Computed values

DD-PBE0 on HSE06 geometries run on wurtzite GaN in P63mc, Na on Ga's site, charge -1, spin 1/2, about Cs symmetry, nucleus: Ga with 4 N at 1.94 to 1.95 Å, 3.43 Å from the atom with the most spin finished: ⁶⁹Ga quadrupole coupling constant = 1.99 MHz, ∫(ρ↑ − ρ↓) dV over the atom's Voronoi cell = -0.002 electrons